Simulation summary

[r2SCANh] Ca₇O₁₆SrZn₈ (Cm): net magnetic moment μ = 0.00 Bohr magnetons per atom